Calculated properties

* isolated neutral Mg–Zn diatomic system, ΔE = E_pair − ΣE_atom, lowest electronic state identified: scalar-relativistic PBE0 (remark: not checked against measurements) potential energy of interaction with the atoms 3 Å apart -0.027 eV
* B substituting for the Si atom at a dangling-bond site (three C back bonds) near the interface between SiO2 and the polar faces of 4H-SiC, interface 1 (SiO2 on the silicon face, (0001), of 4H-SiC), 0.8 Å into the 4H-SiC: HISS (remark: one site in one model; one charge is only metastable; the same calculation in HSE06 missed its lab check) trap energy ET − EV for the 0/-1 transition, with EV of 4H-SiC 3.69 eV, trap energy ET − EV for the -1/-2 transition, with EV of 4H-SiC 4.35 eV
* the gas-phase oxidative addition Ru(CH2CHCHCH2)(CO)2 + SiH2Cl2 → Ru(CH2CHCHCH2)(SiH2Cl)Cl(CO)2: ωB97X-D3(BJ) separation in the product of the silicon and chlorine atoms whose bond was cleaved 2.58 Å, MBO(Si···Cl) for the cleaved bond in the product 0.33, product Ru-Si bond length (bond formed by the reaction) 2.41 Å, Mayer bond order of the new Ru-Si bond in the product 0.69, product Ru-Cl bond length (bond formed by the reaction) 2.40 Å, Mayer bond order of the new Ru-Cl bond in the product 0.75
* Al(N(CH3)2)Cl2 on the Al-terminated RuAl(100) surface: r2SCAN+rVV10//rev-vdW-DF2 (remark: the same calculation in rev-vdW-DF2 missed its lab check on binding energies) free energy of adsorption with harmonic vibrational contributions at 200 °C and 10 Pa -1.58 eV, free energy of adsorption with harmonic vibrational contributions at 300 °C and 10 Pa -1.29 eV, free energy of adsorption with harmonic vibrational contributions at 400 °C and 10 Pa -0.99 eV
* oxidative attack by peroxyacetic acid on the Ge–H bond of GeH3-H in aqueous medium, microsolvated by 3 additional waters, 1 mol/L etchant, concerted oxidation: LC-ωPBE-D3(BJ)/SMD//B3LYP-D4 (remark: this method missed its lab check) ΔGRC relative to isolated reactants (T = 25 °C) 20.3 kJ mol⁻¹, relative free energy of the TS (Ge-H and O-O cleavage with Ge-O and H-O formation, separated reactants = 0, 25 °C) 156.6 kJ mol⁻¹, ΔG of the product complex vs. separated reactants (25 °C) -342.5 kJ mol⁻¹
* wz-GaN with a cation-site Sc concentration of 50%, cell and ions relaxed to zero stress, single Ga24Sc24N48 SQS cell: LDA cell parameter a 3.358 Å, unit-cell edge c 5.008 Å
* Cl-terminated α-cristobalite SiO2(101) (4.9 Cl/nm²), HfCl4 adsorbed, 1.63 nm² supercell: transition-state theory on HSE06-D3(BJ)//r2SCAN+rVV10 (remark: not checked against measurements) 150 °C rate constant for desorption as the intact molecule, as log10(k/s⁻¹) 11.8, 250 °C rate constant for desorption as the intact molecule, as log10(k/s⁻¹) 12.7
* amorphous Al2O3 surface bearing 7.2 OH groups per nm², reaction O-H* + MoOCl4 → O-MoOCl3* + HCl at a full inhibitor layer of acetic acid (bound by AcOH + OH* → C2H3O2* + H2O; 5.4 per nm²), less one molecule per cell,, supercell area 1.11 nm², p_gas = 10 Pa: transition-state theory on r2SCAN+rVV10 (remark: not checked against measurements; a surface atom is drawn up, over an unknown barrier; an unconfirmed saddle; one patch of a glass that a learned potential made; the reference layer relaxed to a lower form; the slab has a lower form; with estimated vibrations) Arrhenius activation energy at 400 °C, relative to the adsorbed state 1.66 eV, log10 of the pre-exponential factor for the reaction from the adsorbed state in s⁻¹ at 400 °C 13.2, common logarithm of the forward reaction rate coefficient (per second, from the adsorbed state) at 400 °C 0.8, log10 of the reverse rate constant in s⁻¹ at 400 °C 10.8, log10 of the reaction probability per surface collision at 400 °C -9.1
* reaction Ir(CH2CHCHCH2)(Cp)* → Ir(cyclo[CCHCHCHCH])(CH2CHCHCH2)* + H* on Ir(211): rev-vdW-DF2 (remark: the barrier may be far too high, as the path may not begin at the reactant's lowest pose; DFT didn't follow the whole path) dTS(C-H), breaking bond 1.11 Å, rigid-slab imaginary frequency at the first-order saddle point, given as a positive number 43 cm-1, net Bader charge of the adsorbate at the transition state -0.15 e, ZPE(TS) − ZPE(reactant state) -0.05 eV
* carbon (C) [Fd-3m], defect pair of a substitutional nitrogen dopant and a substitutional boron dopant, most stable configuration of each charge state: HSE algebraically smallest eigenvalue of Pij, the elastic dipole tensor, in the 0 charge state (positive if the crystal expands) 2.7 eV, intermediate eigenvalue of the elastic dipole tensor in charge state 0 (positive for lattice expansion) 3.3 eV, largest principal value of the elastic dipole tensor in charge state 0 (positive for lattice expansion) 3.3 eV
* Sr-doped brookite TiO2 (1 Sr on Ti sites and 1 oxygen vacancy per 8 f.u.), most stable configuration found, fully relaxed cell: HSE06 on r2SCAN+rVV10 geometries (remark: the same calculation in r2SCAN+rVV10 missed its lab check; the brookite cell is partly reconstructed; these methods wrongly put other TiO2 phases below rutile; the brookite cell's phonons weren't tested) total energy with respect to the rutile phase -36.2 meV per formula unit
* added lithium atom in amorphous SiO2 of low density, Fermi level in the centre of the gap: r2SCAN+rVV10 on r2SCAN geometries (remark: not checked against measurements; the glass is a bond-switching model) lowest-energy charge state 1 e
* the gas-phase dissociation SiFBr2⁻ → SiFBr + Br⁻: ωB97M-V//ωB97X-D3(BJ) (remark: not checked against measurements) dissociation energy at 0 K 1.72 eV
* e + SiH3SiH → SiH3 + SiH+ + 2e (dissociative ionization, gas phase): CCSD(T)//ωB97X-D3(BJ) (remark: not checked against measurements) 0 K thermochemical threshold energy 10.53 eV
* gas-phase reaction PMeCl2 → PCl2 + Me: PBE0-D3(BJ) bond dissociation enthalpy (BDE) at 298 K 286.6 kJ mol⁻¹, reaction entropy ΔSr (298 K, 1 bar) 160 J/(mol K)
* polar o-phase (Pca21) HfO2 (011) film with 8 layers of metal ions and vacuum on both sides, polar axis along c, 1 H2O adsorbed on each surface per 37 Å² cell: r2SCAN+rVV10 (remark: not checked against measurements) energy of the parent bulk crystal relative to the bulk monoclinic (P21/c) phase 44.8 meV per cation